Computed values

## MgCoSi2(110) slab [Cmcm, No. 63]
DFT-r2SCAN results
remark: on (110), with the saddle 0.45 eV below the gas
ΔE‡_diss from H2O(g) (r²SCAN): 0.00 eV